DFT results

1. CdCo₂F₆ (P-31m), (10-10) face, thickness t = 4.5 Å: r2SCAN+rVV10 EA 3.92 eV
2. In2Te3 (P1), sheet, 1 layer: HSE06+D3(BJ) EA 4.11 eV
3. double perovskite CoFeLa₂O₆ (R-3), (11-20) face, thickness t = 8.2 Å: DFT-r2SCAN EA 4.34 eV
4. AgFSrTe (P4/nmm), (100) face, thickness t = 8.6 Å: DFT (LDA) EA 2.44 eV
5. Cd₃STe₂ (P3m1), (11-20) face, thickness t = 8.9 Å: DFT-HSE06 EA 3.78 eV
6. ordered Cd₀.₅Zn₀.₅S₀.₅Se₀.₅ (Pmn2₁), (100) face, thickness t = 14.2 Å: DFT-HSE06 EA 3.85 eV
7. ordered In₀.₄Al₀.₆P₀.₂As₀.₈ (Cm), (010) face, thickness t = 8.2 Å: DFT-r2SCAN EA 3.97 eV
8. AsS₆Sb₃, atomically thin sheet: DFT-r2SCAN (remark: doubtful: it relaxed to a cell whose proportions differ from the given one's by over 8%) EA 4.47 eV
9. Cd2HgS2Se (Imm2), (010) surface, 4.2 Å film: r2SCAN+D3(BJ) EA 3.88 eV
10. RbBiF6 (R-3), (11-20) surface, 3.9 Å film: HISS EA 5.55 eV
11. AtLaO, neutral vacant At site (Va_{At}) in a sheet, 24-atom supercell: DFT-PBEsol (remark: doubtful) EA 2.99 eV
12. BaIS (C2/m), (010) face, thickness t = 9.5 Å: DFT-PBEsol EA 2.99 eV
13. Ra2MgF6 (I4/mmm), (100) surface, 8.2 Å film: HSE12 EA 1.20 eV
14. LiSbF6 (R-3), (10-10) surface, 4.5 Å film: DFT-PBEsol EA 6.52 eV
15. PbSnS2, (10-10) film, about 8 Å thick ({211} on the underlying cubic axes), with Hg for the outermost Pb: mBEEF EA 4.51 eV
16. PbCN2 (Pnma), sheet, 1 layer: r2SCAN+rVV10 EA 2.17 eV
17. Al₂As₃Ga (P3m1), (11-20) face, thickness t = 8.0 Å: DFT-PBEsol EA 4.26 eV
18. ordered LiBr₀.₅I₀.₅ (Cm), (010) face, thickness t = 10.8 Å: WC EA 2.14 eV
19. BaFS (C2/m), (100) face, thickness t = 8.8 Å: DFT-r2SCAN EA 0.94 eV
20. Sb2SSe2 (R3m), sheet, 3 layers: r2SCAN+rVV10 (remark: doubtful) EA 5.70 eV
21. CoGeTe (Pbca), (001) surface, 11.0 Å film: DFT-r2SCAN EA 4.75 eV
22. AgSnCl3 (R-3), (10-10) surface, 4.1 Å film: MGGAC EA 2.83 eV
23. ordered HgSe₀.₂Te₀.₈ (I-4), (100) face, thickness t = 10.2 Å: DFT (LDA) EA 4.18 eV
24. zinc selenide (ZnSe) (Pmmn), (100) face, thickness t = 8.0 Å: DFT-r2SCAN EA 3.74 eV [measured: ZnSe (F-43m): electron affinity = 4.09 eV (300 K)]
25. ordered Sn₀.₂₅Ge₀.₇₅Se₀.₇₅Te₀.₂₅ (R3m), (11-20) face, thickness t = 4.0 Å: DFT-PBEsol EA 3.97 eV
26. CdPb₂SeTe₂ (P3m1), (11-20) face, thickness t = 10.9 Å: HISS EA 3.71 eV
27. Ba₂InPPb (P2₁/m), (010) face, thickness t = 4.7 Å: DFT-r2SCAN EA 1.91 eV
28. tungsten ditelluride (WTe₂) (P-6m2), atomically thin sheet, 3-layer-thick film: DFT-r2SCAN (remark: doubtful) EA 3.73 eV
29. ordered WSe₀.₅Te₁.₅ (P2₁/m), atomically thin sheet, 2-layer-thick film: revTPSS EA 3.60 eV
30. tin arsenide (SnAs), atomically thin sheet: DFT (LDA) EA 4.10 eV
31. CsORb (R3m), (11-20) face, thickness t = 6.2 Å: MGGAC EA 1.00 eV
32. titanium dichloride (TiCl₂) (C2/m), atomically thin sheet, 2-layer-thick film: r2SCAN+D3(BJ) EA 4.39 eV